Calculated properties

1. NbO(AsO4) (space group No. 85), O-site vacancy, site 2c at 0.25 0.25 0.73: HSE06 (remark: further charges may be stable) ε(2+/+) − E_v 3.72 eV, E_c − ε(2+/+) 1.12 eV
2. TaFeCoGa (space group No. 216), (110) surface plane, terminated by TaFeCoGa over TaFeCoGa: r2SCAN work function φ 4.60 eV
3. ordered CdTe0.8S0.2 (space group No. 160), (11-20) surface plane, terminated by Cd5Te4S over Cd5Te4S, from the bulk band edges: r2SCAN+rVV10 E_vac − E_CBM 4.74 eV
4. BaHf2O5 (space group C2/m), (100) surface, ending in O over BaO, from the bulk band edges: HSE06 E_vac − E_CBM 2.30 eV